Simulation summary

Task: estimate the transition-state theory on HSE06-D3(BJ)//r²SCAN+rVV10 result for the reaction MoF6 → MoF5* + F* (opening one of the surface's Si-N bonds) on a-Si3N4 with 4.3 F/nm² and 4.3 NH/nm² (1.16 nm² supercell, gas pressure 10 Pa) (remark: r2SCAN+rVV10 missed its lab check on sticking probabilities; a higher saddle may lie on the way; its edge-sharing tetrahedra may be unusually reactive; no saddle was found; one patch of a glass that a learned potential made; the product can fall back, so it assumes a further step that takes 1 s; the slab has a lower form).
Answer: log10 of the net rate per site in s⁻¹, ignoring competing reactions (150 °C) 0.4, log10 of the net rate per site in s⁻¹, ignoring competing reactions (250 °C) -2.1, log10 of the net rate per site in s⁻¹, ignoring competing reactions (350 °C) -3.7 and log10 of the net rate per site in s⁻¹, ignoring competing reactions (450 °C) -4.9

Q: What does transition-state theory on rev-vdW-DF2//r²SCAN+rVV10 give for the reaction nPrCOOH → C4H7O2* + H* (by O-H scission, opening one of the surface's Si-O bonds; nPrCOOH = butanoic acid) on SiOCH, modeled as methylated amorphous SiO2 with 2.8 Si-CH3 and 1.4 OH per nm² (1.45 nm² supercell, gas pressure 10 Pa) (remark: this method missed its lab check on sticking probabilities; one patch of a glass that a learned potential made; the product can fall back, so it assumes a further step that takes 1 s; the slab may have a lower form; with estimated vibrations)?
A: The log10 of the net rate per site in s⁻¹, ignoring competing reactions (150 °C) is -16.9, the log10 of the net rate per site in s⁻¹, ignoring competing reactions (250 °C) is -16.5, the log10 of the net rate per site in s⁻¹, ignoring competing reactions (350 °C) is -16.2 and the log10 of the net rate per site in s⁻¹, ignoring competing reactions (450 °C) is -16.0.

Task: estimate the transition-state theory on r²SCAN+rVV10 result for the reaction [C4H9S]* + Ru(EtCp)(NC4H4) → EtCp* + [C4H9S]Ru(NC4H4) (Ru(EtCp)(NC4H4) = (ethylcyclopentadienyl)(pyrrolyl)ruthenium) at a full inhibitor layer of butanethiol (bound by BuSH → C4H9S* + ½ H2; 5.7 per nm²), less one molecule per cell, on bare Ru(0001) (1.57 nm² cell, gas at 10 Pa) (remark: not checked against measurements; an inhibitor lifts off the surface, over an unknown barrier; from a constrained structure, not a true saddle; includes a rearrangement of the surface; the final products' energy is unknown; the top may be a constrained point on the way into the layer; with estimated vibrations).
Answer: log10 of the net rate per site in s⁻¹, ignoring competing reactions (150 °C) -31.5, log10 of the net rate per site in s⁻¹, ignoring competing reactions (250 °C) -25.7 and log10 of the net rate per site in s⁻¹, ignoring competing reactions (350 °C) -21.7